Simulation summary

AgAl3 in Pmmn, (100) surface plane, 7.3 Å film | DFT (r2SCAN) | work function φ 4.1 eV
Hf2Zr3Rh3 in Immm, (100) surface plane, 8.5 Å film | hybrid DFT (HSE06) | work function φ 3.7 eV
HfTiSe2Te2 in Cm, sheet, 1 layer | r2SCAN-L | work function φ 5.0 eV
CoPdSb2 in P-3m1, (10-10) surface, 6.8 Å film | DFT (r2SCAN) | work function φ 4.6 eV
Ti2Co2Cu in P4/mbm, (100) surface plane, 10.0 Å film | hybrid DFT (HSE06) | work function φ 3.9 eV
MgZrPtAg in F-43m, (110) surface plane, 7.0 Å film | mBEEF | work function φ 4.0 eV
ZrTa5Mo6 in Immm, (001) surface plane, 13.6 Å film | DFT (PBEsol) | work function φ 4.8 eV
Y6SbTe3S2 in C2/m, (010) surface plane, 12.3 Å film | DFT (PBEsol) | work function φ 2.9 eV
Sc4Pd2Ag, (0001) film, about 15 Å thick (on the ordered crystal's own axes), with Er for the outermost Sc | DFT (r2SCAN) | work function φ 2.4 eV
IrPt2, (10-10)-cut slab, about 12 Å thick ({211} on the underlying cubic axes) | DFT-LDA | work function φ 5.6 eV
TiHg in P4/mmm, (110) surface plane, 12.7 Å film | HISS | work function φ 4.0 eV
Nb2Pt in I4/mcm, (101) surface plane, 12.0 Å film | r2SCAN+D3(BJ)-ATM+SOC | work function φ 4.3 eV
CaZnPtGe2 in I-4m2, (100) surface, 8.3 Å film | DFT (r2SCAN) | work function φ 4.0 eV
ScIrSn in P-62m, (10-10) surface plane, 13.0 Å film | DFT (PBEsol) | work function φ 4.1 eV
Zr2ZnAl in Amm2, (010) surface, 5.0 Å film | hybrid DFT (HSE06) | work function φ 3.3 eV
ScAg8Zn2 in C2/m, (110) surface, 11.9 Å film | hybrid DFT (HSE06) | work function φ 4.0 eV
Sr4CaZn in P4/mmm, (110) surface plane, 11.1 Å film | DFT (PBEsol) | work function φ 2.7 eV
Rh5Pt4 in I4/mmm, (001) surface plane, 3.8 Å film | DFT (PBEsol) | work function φ 5.6 eV
Cs2NbBr2I4 in C2/m, (110) surface, 20.4 Å film | DFT (r2SCAN) | work function φ 3.8 eV
Ag7Zn2Ga2 in Imm2, (010) surface plane, 5.9 Å film | hybrid DFT (HSE06) | work function φ 4.1 eV
Ca4Mg in P-421c, (110) surface, 5.0 Å film | DFT (PBEsol) | work function φ 2.7 eV
La3Ti2N6, (101)-cut slab, about 8 Å thick (on the ordered crystal's own axes) | HISS (remark: doubtful: this k-mesh is coarse for a metal) | work function φ 4.4 eV
MnCo2 in Cmcm, (010) surface plane, 6.3 Å film | PBEsol+SOC | work function φ 5.2 eV
MgScCuZn in F-43m, (110) surface plane, 6.8 Å film | DFT (PBEsol) | work function φ 3.9 eV